## a-HfO2 with chemisorbed Mo(NtBu)2(NMe2) (OH: 6.7 nm⁻², bound through O, formed from Mo(NtBu)2(NMe2)2 + O-H* with HNMe2 released), H2 adsorbed, 2.39 nm² cell
r2SCAN+rVV10 results
remark: one patch of a glass that a learned potential made; the reference surface relaxed to a lower form
shift in the slab cell's dipole moment caused by adsorption (positive end towards vacuum counted as positive): -0.03 e Å
ZPE correction to the adsorption energy: 0.06 eV
entropy change on adsorption (harmonic approximation, 250 °C, 1 bar): -71 J/(mol K)

## clean (110) facet of W, H2 adsorbed on a full inhibitor layer of 1,3-dimethylimidazol-2-ylidene (bound by IMe → C5H7N2* + ½ H2; 3.4 per nm²), 1.48 nm² cell
r2SCAN+rVV10 results
shift in the slab cell's dipole moment caused by adsorption (positive end towards vacuum counted as positive): -0.01 e Å
change in work function upon adsorption: 0.00 eV
ZPE correction to the adsorption energy: 0.04 eV
entropy change on adsorption (harmonic approximation, 250 °C, 1 bar): -61 J/(mol K)

## w-CoO(0001) with a bridging OH density of 5.7 × 10¹⁴ cm⁻² (Co native oxide model), Mo(C6H6)2 adsorbed, 1.40 nm² cell
r2SCAN+rVV10 results
shift in the slab cell's dipole moment caused by adsorption (positive end towards vacuum counted as positive): 0.51 e Å
ZPE correction to the adsorption energy: 0.02 eV
entropy change on adsorption (harmonic approximation, 250 °C, 1 bar): -165 J/(mol K)

## clean (110) facet of Mo, bis(acetylacetonato)dicarbonylruthenium adsorbed, 1.54 nm² cell
r2SCAN+rVV10 results
remark: the adsorbed molecule has a nearly broken bond
shift in the slab cell's dipole moment caused by adsorption (positive end towards vacuum counted as positive): 0.84 e Å
change in work function upon adsorption: -1.04 eV
ZPE correction to the adsorption energy: -0.21 eV
entropy change on adsorption (harmonic approximation, 250 °C, 1 bar): -261 J/(mol K)

## α-cristobalite SiO2(101) with 4.9 Si-H per nm², bis(ethylbenzene)molybdenum adsorbed, 1.63 nm² cell
r2SCAN+rVV10 results
shift in the slab cell's dipole moment caused by adsorption (positive end towards vacuum counted as positive): 0.08 e Å
ZPE correction to the adsorption energy: 0.02 eV
entropy change on adsorption (harmonic approximation, 250 °C, 1 bar): -193 J/(mol K)

## bare TiN(100), TiBr4 adsorbed, 1.16 nm² cell
r2SCAN+rVV10 results
shift in the slab cell's dipole moment caused by adsorption (positive end towards vacuum counted as positive): -0.92 e Å
change in work function upon adsorption: 1.38 eV
ZPE correction to the adsorption energy: 0.03 eV
entropy change on adsorption (harmonic approximation, 250 °C, 1 bar): -199 J/(mol K)

## amorphous Si3N4 with 4.3 NH2 and 4.3 NH per nm², carrying the product of N-H* + CoCp2 → N-Co(C5H5)* + CpH, H2 adsorbed, 1.16 nm² cell
r2SCAN+rVV10 results
remark: a bond of the adsorbed molecule is much longer than in the gas; includes a rearrangement of the surface; one patch of a glass that a learned potential made; the precursor's own reaction is doubtful; the reference surface relaxed to a lower form; the slab has a lower form
shift in the slab cell's dipole moment caused by adsorption (positive end towards vacuum counted as positive): 0.23 e Å
ZPE correction to the adsorption energy: 0.18 eV
entropy change on adsorption (harmonic approximation, 250 °C, 1 bar): -128 J/(mol K)

## clean (111) facet of Cu, bis(N,N'-diisopropylacetamidinato)cobalt adsorbed, 1.48 nm² cell
r2SCAN+rVV10 results
remark: a lower, reacted state exists; the adsorbed molecule has a nearly broken bond
shift in the slab cell's dipole moment caused by adsorption (positive end towards vacuum counted as positive): 1.20 e Å
change in work function upon adsorption: -1.46 eV
ZPE correction to the adsorption energy: 0.01 eV
entropy change on adsorption (harmonic approximation, 250 °C, 1 bar): -293 J/(mol K)